formula & symmetry & case & method & remark & result \\
\hline
Pt5Pd4 & Immm & (010) surface, 12.4 Å film & r2SCAN & - & N(E) within ~0.2 eV of E$_F$ 1.951 states/eV per atom \\
ZrAu & P4/mmm, tetragonal & (101) slab, 9.8 Å thick layer & PBEsol & - & N(E) within ~0.2 eV of E$_F$ 1.168 states/eV per atom \\
Pt$_2$Ag$_3$ & I4/mmm, tetragonal & (001) slab, 10.3 Å thick layer & v2-sregTM & - & N(E) within ~0.2 eV of E$_F$ 0.454 states/eV per atom \\
NbVMn$_2$ & P4/mmm, tetragonal & (110) slab, 6.2 Å thick layer & vdW-DF2 & - & N(E) within ~0.2 eV of E$_F$ 1.067 states/eV per atom; spin polarization ratio near the Fermi energy -21.62 %; max. atomic spin moment m$_s$ 0.961 Bohr magnetons \\
ZrAgAl & Cmcm & (100) surface, 9.3 Å film & r2SCAN-L & - & N(E) within ~0.2 eV of E$_F$ 0.545 states/eV per atom \\
HoAu2Si2 & I4/mmm & - & PBEsol+SOC & - & N(E) within ~0.2 eV of E$_F$ 0.900 states/eV per atom; max. atomic spin moment m$_s$ 3.372 Bohr magnetons; largest magnitude of the atomic orbital moment μ$_L$ 3.803 Bohr magnetons \\
TaV$_2$W$_3$ & P4/mmm, tetragonal & - & PBEsol & - & N(E) within ~0.2 eV of E$_F$ 0.782 states/eV per atom; G$_H$ 69.70 GPa; isotropic Young's modulus in the Voigt–Reuss–Hill (VRH) scheme 192.0 GPa; C11 379.9 GPa; C12 198.9 GPa; C13 201.6 GPa \\
Co$_5$Ga$_4$Al & P4/mmm, tetragonal & (101) slab, 8.3 Å thick layer & r2SCAN & doubtful: the cell isn't fully relaxed & N(E) within ~0.2 eV of E$_F$ 0.419 states/eV per atom; spin polarization ratio near the Fermi energy 10.81 %; max. atomic spin moment m$_s$ 1.885 Bohr magnetons \\